## gas-phase abstraction Ru(chd)(CO)3 + Br → Ru(cyclo[CH2CHCHCHCHCH])(CO)3 + HBr, chd: 1,3-cyclohexadiene
PW6B95-D3(BJ)//ωB97X-D3(BJ) results
remark: the same calculation in ωB97M-V missed its lab check on transition metals' reaction enthalpies
enthalpy change from reactants to products at 298 K: -6.7 kJ/mol

## cubic Dy$_{2}$O$_{3}$ (dysprosium(III) oxide) in Ia$\bar{3}$, interstitial titanium
DD-RSH-CAM results
remark: a lower state may be missing; this method missed its lab check on levels
0–0 transition energy for electron capture starting from charge state +4: 3.59 eV
lattice relaxation energy for electron capture by the +4 charge state: 1.53 eV
luminescence peak if a centre of charge +4 captures an electron radiatively: 2.06 eV
300 K emission peak width (FWHM) for capture of a CBM electron by the +4 charge state: 0.86 eV

## clean Mo(110) surface, band of the antisymmetric deformation of CH3 bonded to Mo and Si (mixed with the umbrella of CH3 bonded to Mo and Si; the lower in wavenumber of 2 such; one mode per cell) at the reacting site after the step SiMe3(NMe2) → SiMe3* + NMe2*, simulation cell of 1.1 nm²
r2SCAN+rVV10 results
remark: not checked against measurements; the product may have lower forms
IR intensity per cell with the field normal to the surface: 0.5 km/mol

## m-hafnium dioxide, sulfur–magnesium complex (S$_{\mathrm{O}}$–Mg$_{\mathrm{Hf}}$), charge +1, spin 1/2, on the O site with 3 Hf at a mean 2.08 Å, about C1 symmetry, nucleus: Hf with 7 O at 2.02 to 2.25 Å and 1 S at 3.15 Å, 3.15 Å from the atom with the most spin
DD-PBE0 on HSE06 geometries results
remark: this charge is never the stable one; the isotropic part lacks core polarization
¹⁷⁷Hf isotropic hyperfine parameter a$_{iso}$: 12.6 MHz
axial part (A∥ − A$_{iso}$)/2 of the ¹⁷⁷Hf hyperfine tensor: 1.32 MHz

## magnesium aluminum oxide spinel in Fd$\bar{3}$m, lead incorporated on the aluminum sublattice, each chemical potential set to the energy per atom of the pure element
rev-vdW-DF2 with HSE06 band edges results
remark: not checked against measurements
formation energy with the Fermi level at midgap: 8.30 eV
q minimizing the formation energy E$_{f}$(q) at E$_{F}$ = E$_{g}$/2 above the VBM: 1 e

## polar orthorhombic (Pca21) ZrO2 with Se on 6.25% of the anion sites, stress-free, Zr32O60Se4 cell, uniform polarization reversal through the tetragonal structure
HSE06 on r2SCAN+rVV10 geometries results
remark: the tetragonal structure is no minimum here, so the path may pass by others
theoretical band gap (at the transition state): 3.03 eV

## amorphous In-Ga-Zn oxide (In:Ga:Zn = 1:1:4), O atom (bonded to 1 In and 3 Zn at 1.97 to 2.14 Å), defect-free, quenched sample 6
r2SCAN with semicore states results
remark: such values missed their lab check; a learned potential made the glass
¹⁷O quadrupole coupling constant (C_Q): -2.10 MHz

## 4H-SiC (P63mc) with O on 1.56% of the C sites (7.6×10²⁰ cm⁻³), periodic array of neutral dopants, site beside 4 Si (quasi-cubic), at the undoped r2SCAN lattice, site symmetry m, no spin-orbit coupling
r2SCAN results
remark: not checked against measurements; another form is close in energy, and other methods may prefer it
E(lowest split CBM level, doped) − E$_{CBM}$(undoped): 0.002 eV
spectral weight of the lowest level of the split conduction band edge: 62 %
shift with doping of the next-to-lowest level of the split conduction band minimum (CBM): 0.097 eV
unfolded spectral weight of the second-lowest component of the split conduction band minimum: 14 %
energy shift upon doping of the third-lowest level of the split conduction band minimum: 0.443 eV
third-lowest split CB-edge level spectral weight: 12 %